Calculated properties

formula, case, functional, remark, Gibbs energy barrier at 25 °C (largest rise from the reactants or any minimum reached first) [kJ/mol], "log10 of the Eyring rate per bond in s⁻¹ (25 °C, 1 mol/L of etchant)"
aqueous-phase Si–H bond scission by H2O with NH3 assistance in the Si model cluster Si(SiH3)2(OH)-H, "with 3 extra explicit water molecules and 1 M etchant, via an associative route", DLPNO-CCSD(T)/CBS//B3LYP-D4 plus ωB97M-V/SMD solvation, "this method missed its lab check; rough, as its top isn't a saddle", 88.6, -2.7
H3PO4-mediated Si–N bond scission in the SiCN model cluster SiF3-N(CH3)SiH3 in water, "with 3 extra explicit water molecules and 1 M etchant, via an associative route", LC-ωPBE-D3(BJ)/SMD//B3LYP-D4, "this method missed its lab check; rough, as its top isn't a saddle; ωB97M-V's Si-N barriers are far below those from measured etch rates", 49.7, 4.1